First-principles data

According to r2SCAN, a dilute S solute in W2N3 (space group Cm) has a heat of solution of sulfur on the nitrogen sublattice of 0.32 eV, a heat of solution of sulfur on the nitrogen sublattice at the solubility limit of 1.64 eV and a relaxation volume of S on the N site of 6.2 Å3.